Computed values

Compound, Symmetry, Case, Functional, Remark, Result
Sn6Te3Se2, C2/m, -, AM05, doubtful: it includes the strain energy of another functional's geometry, formation energy -0.21 eV/atom
In2AlN3, P-3m1, "(10-10) surface, 8.2 Å film", r²SCAN+D3(BJ), -, work function 5.10 eV
W2PbK2O8, #166, -, HSE06, -, theoretical band gap 5.13 eV
Au2Mg2Ca, #10, "Ag at the Au position, 1 of 12 replaced", PBEsol, -, substitution energy 0.85 eV
Cu2Co3, #8, "Au at the Cu position (next to 10 Co and 2 Cu), 1 of 12 replaced", optB88-vdW, doubtful: it includes the strain energy of another functional's geometry, substitution energy 0.64 eV
Bi6Ga5In, #12, -, r²SCAN, -, formation energy 0.21 eV/atom
Al2Pd9Nb, #123, "Au at the Pd position (site 2 of 4), 1 of 36 replaced", HSE06, doubtful: it includes the strain energy of another functional's geometry, substitution energy 0.16 eV
InRhZrMg, #216, "neutral Zr monovacancy, relative to the pure elements, supercell of 32 atoms", r²SCAN, -, formation energy 0.30 eV